Simulation summary

compound; case; method; remark; average F–W ICOHP of added F bonded to 2 W [eV]; ICOBI_avg (F–W) for added F with 2 F–W bonds
F-covered W(110) at a coverage of 1.2 F atoms/nm², starting from the clean surface; cell area 0.85 nm²; r²SCAN+rVV10; from a provisional projection; -2.87; 0.30